Calculated properties

Calculations on Al(acac) adsorbed on Al/Cu-terminated θ-CuAl2(101) (acac: acetylacetonate) with rev-vdW-DF2 yield a shortest bond from adsorbate Al to surface Cu of 2.42 Å, a shortest bond from adsorbate Al to surface Al of 2.70 Å, a shortest bond from adsorbate C to surface Cu of 2.12 Å, a shortest bond from adsorbate C to surface Al of 2.51 Å, a shortest bond from adsorbate O to surface Al of 1.84 Å and a longest C-C bond length within the adsorbate of 1.52 Å.